First-principles data

Crystal, Space group, Case, Theory, Remark, Result
rhombohedral Bi2Te3, R-3m, tantalum interstitial (Ta(i)), DD-RSH-CAM, a lower state may be missing; a charge may not be stable; this method missed its lab check on levels, zero phonon line (hole capture at charge +2) 0.45 eV; relaxation energy (hole capture at charge +2) 0.28 eV; mean phonon energy (hole capture at charge +2) 7 meV; lower bound on the Huang Rhys factor (hole capture at charge +2) 38.1; classical barrier to nonradiative capture (hole capture at charge +2) 0.03 eV
"first saddle point for oxidation of the Ge-Sn bond of GeH2(OH)-SnH3, a cluster model of GeSn, by H2O2 in water", -, "3 further explicit waters, etchant at 1 mol/L, multistep oxidation; at this point: Ge-O forms and 2 H transfers", B3LYP-D4/C-PCM, -, Ge-Sn distance (bond to the leaving group) 2.626 Å; magnitude of the imaginary frequency 294 cm-1; Ge-O distance (forming bond) 2.154 Å; angle between the forming bond and the bond to the leaving group 91 degrees